[r2SCAN] BaLaTi2N5 (P4/mmm), +0.5% uniaxial strain along [001]: density of states within about 0.2 eV of the Fermi energy = 0.582 states/eV per atom, strain energy = 0.183 meV atom⁻¹, uniaxial tensile stress (negative in compression) = 0.979 GPa
[PBEsol] Fe2NiPd (P4/nmm): elastic stiffness coefficient c44 = 78.17 GPa, VRH Poisson's ratio = 0.344, longitudinal wave velocity of the polycrystalline aggregate = 5.580 km/s, S-wave velocity of the polycrystalline material = 2.718 km/s, elastic Debye temperature θD = 397.0 K